Simulation summary

r2SCAN-D4//ωB97X-D3(BJ) predicts that the reactant complex of the gas-phase reaction HF + Si(O)(OSiH3)2 → SiF(OH)(OSiH3)2 (singlet; second reactant: a molecular model of a silanone, which is an Si=O; surface modeled: silica) (remark: not checked against measurements) has an enthalpy at 298 K relative to the separated reactants of -59.4 kJ/mol.